DFT results

ordered InP0.5As0.5 (P-4m2, No. 115) by PET-MAD-S 1.6 (machine-learned potential) -> polycrystalline transverse sound velocity 2.271 km/s, Debye temperature Θ_D from the average sound velocity 251.8 K
Ag4Nb (C2/m, No. 12) by PBEsol -> polycrystalline transverse sound velocity 1.897 km/s, Debye temperature Θ_D from the average sound velocity 249.2 K
ZnHgMg2SeTe3 (Amm2, No. 38) by PET-OMat-S (machine-learned potential) -> polycrystalline transverse sound velocity 1.713 km/s, Debye temperature Θ_D from the average sound velocity 180.2 K
Be2Cd3S5 (Imm2, No. 44) by r2SCAN -> polycrystalline transverse sound velocity 2.611 km/s, Debye temperature Θ_D from the average sound velocity 318.8 K